First-principles data

formula  space group  system  functional  remark  result
Ta2Pd4Ag3  C2/m  -  DFT (PBEsol)  -  cell volume per atom 15.5 Å³ per atom
Li2PbSnS2Se2  C2  neutral interstitial hydrogen, 32-atom simulation cell, with respect to the elemental phases  r2SCAN meta-GGA  -  defect formation enthalpy ΔHf 1.57 eV
Ge2Si  Pmm2  substitutional aluminum impurity at the silicon site (site 1 of 4), on 1 of 16 sublattice sites  vdW-DF-cx  doubtful: it includes the strain energy of another functional's geometry  substitution energy E_sub 0.27 eV
Hf-Ru-In compound Hf6RuIn2  P-62m  substitutional silver impurity at the indium site, on 1 of 6 sublattice sites  r2SCAN+SOC  doubtful: it includes the strain energy of another functional's geometry  substitution energy E_sub 1.24 eV
Mg3SSe2  Immm  (001)-oriented surface, 11.4 Å thick  HSE06 hybrid DFT  -  ionization energy 5.59 eV
indium gallium phosphide InGaP2  R-3m  (11-20)-oriented surface, 4.0 Å thick  DFT (PBEsol)  -  E_surf 0.67 J/m2
Fe-Pt-Ni compound Fe5Pt2Ni5  C2/m  -  DFT (PBEsol)  -  heat of formation -0.08 eV atom⁻¹
Ag-Al compound AgAl7  R-3m  neutral aluminum-site vacancy (site 2 of 4), periodic cell with 32 atoms  r2SCAN meta-GGA  -  electronic density of states near the Fermi level (within about 0.4 eV) 0.356 states/eV per atom
Sr-Pd compound Sr2Pd  Pnma  -  optPBE-vdW  -  electronic density of states near the Fermi level (within about 0.4 eV) 0.541 states/eV per atom
Ga4N3P  R3m  -  DFT (PBEsol)  -  electronic density of states near the Fermi level (within about 0.4 eV) 0.069 states/eV per atom
hafnium platinum germanide HfPtGe  P31m  -  DFT (PBEsol)  doubtful: the cell's symmetry or starting geometry may have kept it from a lower structure  electronic density of states near the Fermi level (within about 0.4 eV) 0.409 states/eV per atom
Y-Ag-Al compound Y3Ag2Al  P4/mmm  (110)-oriented surface, 5.0 Å thick  r2SCAN meta-GGA  -  E_surf 1.14 J/m2
Ni-Cu-In compound Ni2CuIn2  P-3m1  (10-10)-oriented surface, 7.1 Å thick  DFT-LDA  doubtful: it includes the strain energy of another functional's geometry  E_surf 1.78 J/m2
Fe-Co compound Fe2Co3  R-3m  (0001)-oriented surface, 4.0 Å thick  DFT (PBEsol)  -  electronic density of states near the Fermi level (within about 0.2 eV) 1.125 states/eV per atom; spin polarization P close to the Fermi level -75.80 %; largest local spin magnetic moment μ_spin 2.668 μB; orbital part of the moment on the most strongly magnetic element 0.049 μB
Sb2SeTe2  P2/m  nanosheet, thickness of 2 layers  PET-OMAD-S+D3(BJ) (machine-learned potential)  -  cleavage energy 0.78 J/m2
cesium rubidium niobium nitride CsRbNb2N4  F-43m  -  DFT (PBEsol)  -  mean high-frequency relative permittivity 7.244; directionally averaged long-wavelength refractive index 2.692; optical birefringence (extraordinary minus ordinary) 0.000
Tl7InTe4  P3m1  -  DFT (PBEsol)  -  E_mix (ref. In2Te and Tl2Te, both P-3m1) 0.041 meV/atom
La-Ag-Zn compound LaAg4Zn8  C2/m  neutral interstitial carbon, periodic cell with 26 atoms  HISS  -  electronic density of states near the Fermi level (within about 0.4 eV) 0.337 states/eV per atom
normal spinel MgAl2O4  -  substitutional copper impurity at the magnesium site, on 1 of 8 sublattice sites  HSE06 hybrid DFT  doubtful: it includes the strain energy of another functional's geometry  substitution energy E_sub 4.85 eV
Pb4Sn4Se2SbTe5  Cm  widely separated impurity pair  DFT (PBEsol)  -  pair interaction energy (negative = attractive) 0.196 eV
Ga2BAs3  I-4m2  (100) surface, 3.8 Å film  r2SCAN meta-GGA  -  CBM depth below vacuum 3.69 eV
iridium bismuth oxide IrBiO4  P21/c  -  DFT (PBEsol)  -  lowest zone-center optical phonon frequency (negative if imaginary) 56.74 cm^-1
Sc-Pd-Zn compound ScPd2Zn3  P6/mmm  -  HSE06 hybrid DFT  -  elastic constant C33 223.8 GPa; elastic constant C44 42.14 GPa; Poisson's ratio (Hill) 0.332
Co-Ni-Cu compound CoNi4Cu5  C2/m  (100)-oriented surface, 12.4 Å thick  HSE06 hybrid DFT  -  magnetic moment 0.53 Bohr magnetons per atom